DFT results

According to PET-OMAD-S+D3(BJ) (machine-learned potential), AgPbI3 (No. 36) has a volume of 35.5 Å3/atom.
At the PET-MAD-S 1.6 (machine-learned potential) level, W substituting for Bi (9-fold site) in Ca5Bi3O (Fmmm) (1 in 12) shows a substitution energy of 7.46 eV.
At the r²SCAN+SOC level, the (11-20) YHfPt4Ga2 surface (No. 187) (10.7 Å thin film) (remark: doubtful: it includes the strain energy of another functional's geometry) shows a γ_surf of 1.65 J m-2.
According to r²SCAN+SOC, the (001) Pt8Ge surface (No. 139) (7.9 Å thin film) has a work function φ of 5.49 eV.
According to r²SCAN+D3(BJ), MgCu2GeSe4 (No. 121) has a volume of 22.2 Å3/atom.
According to GGA-PBEsol, neutral interstitial H in Y3Pt12Ga (No. 123) (32-atom host supercell, chemical potentials taken from the elemental phases) has a formation energy of -0.13 eV.
According to GGA-PBEsol, a neutral N vacancy (site 1 of 6) in TiTa3W2N6 (No. 156) (48-atom host supercell, chemical potentials taken from the elemental phases) has a formation energy of 4.39 eV.
At the HSE level, substitutional Ti on the Zr site (next to 3 N) in Zr3CN (No. 160) (site fraction 1/21) (remark: doubtful: it includes the strain energy of another functional's geometry) shows a substitution energy of -0.02 eV.
At the r²SCAN level, Ti5InBi2 (I4/mcm) shows a volume of 19.5 Å3/atom.
According to r²SCAN, Re substituting for Zr (3-fold site) in hexagonal ZrO (P-62m) (1 in 18) has a substitution energy of 5.99 eV.
At the r²SCAN level, the (110) Sr3Mg2 surface (No. 123) (11.8 Å thin film) shows a γ_surf of 0.48 J m-2.
According to HSE, substitutional P on the As site in BaRh2GaAs (No. 107) (site fraction 1/5) has a density of electronic states g(E) within roughly 0.4 eV on either side of the Fermi level of 0.225 states/eV per atom.
At the PET-MAD-S 1.6 (machine-learned potential) level, Li3AgLu4Te8 (P-3m1) shows an E_f of -1.35 eV atom⁻¹.
At the SevenNet-l3i5+D3(BJ) (machine-learned potential) level, a neutral Rb vacancy in RbPbAs (No. 186) (24-atom host supercell, chemical potentials taken from the elemental phases) shows a formation energy of 1.33 eV.
At the LDA level, Al2Se5 (No. 12) (remark: doubtful: it includes the strain energy of another functional's geometry) shows an E_f of -0.56 eV atom⁻¹.
According to HISS, the (110) surface of Pd5Zn4Al (P4/mmm) (8.6 Å film) has a theoretical band-gap energy of 0.00 eV.
According to BEEF-vdW, SrAg2TeS (Cmcm) has an orientationally averaged effective hole mass (harmonic average) of 0.246 m₀.
At the r²SCAN level, the (110) WIr surface (No. 123) (9.7 Å thin film) shows a work function φ of 4.78 eV.
At the BEEF-vdW level, substitutional Co on the Ni site in WRu2Ni (No. 123) (site fraction 1/8) shows a density of electronic states g(E) within roughly 0.4 eV on either side of the Fermi level of 0.716 states/eV per atom.
According to LDA, the (110) CdSn4Se5 surface (No. 87) (13.2 Å thin film) has an ionisation energy of 4.51 eV.
According to GGA-PBEsol, Mo3Cr4 (No. 139) has a volume of 13.0 Å3/atom.
According to GGA-PBEsol, the (110) surface of FePdNi4 (C2/m) (12.8 Å film) has an average nearest-neighbor distance ⟨d_NN⟩ of 2.425 Å, a film thickness t from the outermost nuclear positions of 11.46 Å and a minimum nearest-neighbour distance of 2.366 Å.
According to r²SCAN, the (10-10) surface of Ti2Ge (P-62m) (6.0 Å film) has a γ_surf of 2.32 J m-2.
According to GAM, PtBiSb (No. 198) (remark: doubtful: it includes the strain energy of another functional's geometry) has an E_f of -0.12 eV atom⁻¹.